Computed values

PBE+D3(BJ) predicts that gallium bismide (P4/nmm) has a density of 8.927 g cm⁻³, a mean nearest-neighbor separation of 2.948 angstrom, an a of 4.671 angstrom, a c-axis lattice parameter of 4.753 angstrom and an avg. NN distance at the Ga site (8 neighbors) of 3.126 angstrom.
DFT (PBE) gives Ba2SbTaO6 (P4/mmm) a density of 7.189 g cm⁻³, a mean nearest-neighbor separation of 2.248 angstrom, an a of 4.241 angstrom, a c-axis lattice parameter of 8.648 angstrom and an avg. NN distance at the Sb site (6 neighbors) of 2.204 angstrom.
rev-vdW-DF2 predicts that Ge2SbBiTe5 (P3m1) has a density of 6.697 g cm⁻³, a mean nearest-neighbor separation of 3.017 angstrom, an a of 4.302 angstrom, a c-axis lattice parameter of 17.23 angstrom and an avg. NN distance at the Bi site (6 neighbors) of 3.166 angstrom.
DFT (PBEsol) gives CuNi4GaSe8 (copper nickel gallium selenide) (F-43m) (+0.75% (110) biaxial strain) a density of 6.429 g cm⁻³, a mean nearest-neighbor separation of 2.398 angstrom, a shortest bond length from Cu to its first coordination sphere of 2.392 angstrom and a largest Cu–ligand distance in the first coordination shell of 2.397 angstrom.
DFT (PBEsol) predicts that PbBaZr2O6 (lead barium zirconium oxide) (P4/mmm) has a density of 7.148 g cm⁻³, a mean nearest-neighbor separation of 2.256 angstrom, an a of 5.892 angstrom, a c-axis lattice parameter of 4.169 angstrom and an avg. NN distance at the Ba site (12 neighbors) of 2.945 angstrom.
PBE+D3(BJ) predicts that Sn3S4Se2 (P-3m1) (P-3m1-ordered, unlike-pair fraction 33%) has a density of 5.060 g cm⁻³, a mean nearest-neighbor separation of 2.619 angstrom, an a of 3.721 angstrom and a c-axis lattice parameter of 17.58 angstrom.
DFT (PBEsol) predicts that Hg5S4Te (I-4m2) has a density of 7.684 g cm⁻³, a mean nearest-neighbor separation of 2.585 angstrom, an a of 4.268 angstrom, a c-axis lattice parameter of 29.86 angstrom and an avg. NN distance at the Hg site (4 neighbors) of 2.607 angstrom.
rev-vdW-DF2 predicts that Hf5S3Se7 (P3m1) has a density of 7.073 g cm⁻³, a mean nearest-neighbor separation of 2.621 angstrom, an a of 3.700 angstrom and an avg. NN distance at the Hf site (6 neighbors) of 2.634 angstrom.
DFT (PBEsol) predicts that MgCdCuO3 (magnesium cadmium copper oxide) (P3m1) has a density of 5.290 g cm⁻³, a mean nearest-neighbor separation of 2.013 angstrom, an a of 3.340 angstrom, a c-axis lattice parameter of 16.13 angstrom and an avg. NN distance at the Cu site (4 neighbors) of 1.976 angstrom.
rev-vdW-DF2 gives Pb5Ge3O8 (Cm) a density of 8.082 g cm⁻³, a mean nearest-neighbor separation of 2.109 angstrom, an a of 4.991 angstrom, a unit-cell edge length b of 4.877 angstrom, a c-axis lattice parameter of 23.33 angstrom and a conventional unit cell angle β of 90.97 °.
Experimentally, GaS (P63/mmc) has a density of 3.86 g/cm³ (298 K). PBE+D3(BJ) predicts that gallium monosulfide (F-43m) has a density of 3.401 g cm⁻³, a mean nearest-neighbor separation of 2.527 angstrom, an a of 5.836 angstrom and a shortest Ga–X distance (X any atom) of 2.527 angstrom.
DFT (PBEsol) gives LiMnF3 (lithium manganese fluoride) (Pm-3m) a density of 2.888 g cm⁻³, a mean nearest-neighbor separation of 2.214 angstrom, an a of 4.089 angstrom and an avg. NN distance at the Li site (12 neighbors) of 2.891 angstrom.
DFT (PBEsol) gives Sr3Hf2TiO9 (strontium hafnium titanium oxide) (P-3m1) a density of 6.874 g cm⁻³, a mean nearest-neighbor separation of 2.156 angstrom, an a of 5.694 angstrom, a c-axis lattice parameter of 6.983 angstrom and an avg. NN distance at the Ti site (6 neighbors) of 1.953 angstrom.
DFT (PBEsol) gives Sn3Pb4Si3 (tin lead silicide) (Cm) a density of 6.653 g cm⁻³, a mean nearest-neighbor separation of 2.622 angstrom, an a of 23.31 angstrom, a unit-cell edge length b of 4.413 angstrom, a c-axis lattice parameter of 6.400 angstrom and a conventional unit cell angle β of 105.8 °.
DFT (r2SCAN) predicts that HfGeSi2O8 (Pmmm) has a density of 6.369 g cm⁻³, a mean nearest-neighbor separation of 1.841 angstrom, an a of 2.856 angstrom, a unit-cell edge length b of 6.299 angstrom, a c-axis lattice parameter of 6.308 angstrom and an avg. NN distance at the Hf site (6 neighbors) of 1.994 angstrom.
DFT (PBEsol) predicts that Sn3Pb3Si2 (tin lead silicide) (Pmm2) has a density of 6.526 g cm⁻³, a mean nearest-neighbor separation of 2.738 angstrom, an a of 4.412 angstrom, a unit-cell edge length b of 4.507 angstrom, a c-axis lattice parameter of 13.23 angstrom and an avg. NN distance at the Pb site (4 neighbors) of 2.898 angstrom.
DFT (r2SCAN) gives TaSiCSn (P3m1) a density of 8.319 g cm⁻³, a mean nearest-neighbor separation of 2.185 angstrom, an a of 3.196 angstrom, a c-axis lattice parameter of 23.00 angstrom and an avg. NN distance at the Ta site (4 neighbors) of 2.781 angstrom.
Experiment gives ZnO (zincite, P63mc) a density of 5.68 g/cm³ (from specific gravity). DFT (PBEsol) predicts that zinc monoxide (Cmc2_1) has a density of 5.697 g cm⁻³, a mean nearest-neighbor separation of 1.973 angstrom, an a of 3.238 angstrom, a unit-cell edge length b of 5.607 angstrom, a c-axis lattice parameter of 5.225 angstrom and an avg. NN distance at the Zn site (4 neighbors) of 1.975 angstrom.
As measured, MgO (Fm-3m) has a density of 3.58 g/cm³ (Irtran 5) and a = 4.216 Å (rock salt, powder, 298 K, X-ray diffraction). DFT (r2SCAN) predicts that rock salt magnesium monoxide has a density of 3.626 g cm⁻³, a mean nearest-neighbor separation of 2.098 angstrom, an a of 4.195 angstrom and an avg. NN distance at the Mg site (6 neighbors) of 2.098 angstrom.
DFT (PBE) gives CrWN2 (Imm2) a density of 11.55 g cm⁻³, a mean nearest-neighbor separation of 2.071 angstrom, an a of 2.851 angstrom, a unit-cell edge length b of 5.496 angstrom, a c-axis lattice parameter of 4.841 angstrom and an avg. NN distance at the Cr site (6 neighbors) of 2.139 angstrom.
Experiment gives Au (ccp, Fm-3m) a density of 19.32 g/cm³ (293 K). DFT (PBE) predicts that bcc gold has a density of 18.13 g cm⁻³, a mean nearest-neighbor separation of 2.861 angstrom, an a of 3.304 angstrom and a shortest Au–X distance (X any atom) of 2.861 angstrom.
DFT (PBEsol) predicts that NbWTa2Ge8 (niobium tungsten tantalum germanide) (Pmmm) has a density of 10.79 g cm⁻³, a mean nearest-neighbor separation of 2.731 angstrom, an a of 3.345 angstrom, a unit-cell edge length b of 6.697 angstrom, a c-axis lattice parameter of 8.380 angstrom and an avg. NN distance at the Ta site (10 neighbors) of 2.761 angstrom.
r²SCAN+D3(BJ) gives WSSe (R3m) a density of 8.520 g cm⁻³, a mean nearest-neighbor separation of 2.449 angstrom, an a of 3.235 angstrom, a c-axis lattice parameter of 19.02 angstrom and an avg. NN distance at the W site (6 neighbors) of 2.468 angstrom.
DFT (PBEsol) gives the Fe-Bi compound FeBi (Cmcm) (remark: not the ground state) a density of 11.39 g cm⁻³, a mean nearest-neighbor separation of 2.709 angstrom, an a of 3.847 angstrom, a unit-cell edge length b of 7.428 angstrom, a c-axis lattice parameter of 5.407 angstrom and an avg. NN distance at the Bi site (6 neighbors) of 2.715 angstrom.